r²SCAN+rVV10 gives one triplet O2 molecule in amorphous GeS2 network (most favorable site in one cell, center to nearest glass atom 3.74 Å before insertion, shortest contact after insertion 3.37 Å for O–S, no thermal motion) (remark: a learned potential made the glass; the search can miss sites where the gas takes an electron or reacts) a molecular Bader charge of -0.02 e, a molecular spin population as a fraction of that of the isolated molecule of 0.99, an intramolecular bond length of 1.226 angstrom, a Δr_max of the host atoms of 0.02 angstrom and a glass strain energy of 0.00 eV. r²SCAN+rVV10 gives one N2 molecule in amorphous Y2O3 (at one cell's bottleneck, in a ring of 4 Y and 4 O atoms, centred 1.33 Å from the nearest atom of the undisturbed glass, closest contact N to O 2.00 Å, at the transition state) (remark: a learned potential made the glass; bonds of the glass change; the gas is partly an ion, which semilocal DFT favours; a lower path may be missing) a molecular Bader charge of -0.39 e, an intramolecular bond length of 1.135 angstrom, a Δr_max of the host atoms of 1.50 angstrom and a glass strain energy of 2.19 eV.